First-principles data

InNpBr4 (space group C2/c) was studied in r²SCAN+U, where its energy of formation equals -1.53 eV per atom.

Ge₅La (space group Immm) was studied in r²SCAN, where its energy of formation equals -0.27 eV per atom.

Ag₂AuLa₈ (space group C2/m) was studied in r²SCAN, where its energy of formation equals -0.25 eV per atom.

Within r²SCAN+rVV10, Br₂Cl₂ORbTa (space group C2) is found to have an energy of formation of -1.97 eV per atom.

As₄La₂O₉ (space group P1̄) was studied in r²SCAN, where its energy of formation equals -2.22 eV per atom.

Within r²SCAN+U, F₈In₂TlW (space group C2/m) is found to have an energy of formation of -2.33 eV per atom.

Au₆Pd (space group R3̄m) was studied in r²SCAN, where its energy of formation equals -0.03 eV per atom.

Within r²SCAN, Y2ScCuAl3Ge2 (space group Amm2) is found to have an energy of formation of -0.71 eV per atom.

Within r²SCAN, Ba₂GaIn₃Zn₄ (space group P4̄m2) is found to have an energy of formation of -0.37 eV per atom.

Ba6PtP2 (space group C2/m) was studied in r²SCAN+rVV10, where its energy of formation equals -0.88 eV per atom.

Within r²SCAN, Cd₃IO₆ (space group R3̄) is found to have an energy of formation of -0.92 eV per atom.

YTaFe4 (space group F-43m) was studied in r²SCAN, where its energy of formation equals 0.05 eV per atom.

Within r²SCAN, Ag₃LaY (space group Cmcm) is found to have an energy of formation of -0.28 eV per atom.

Within r²SCAN+U, O₁₂SrW₄ (space group Im3̄m) is found to have an energy of formation of -2.37 eV per atom.

Within r²SCAN+rVV10, AmAuRaSe₃ (space group Cmcm) is found to have an energy of formation of -1.56 eV per atom.

C₄Cd₃MgO₁₂ (space group R3̄) was studied in r²SCAN, where its energy of formation equals -1.69 eV per atom.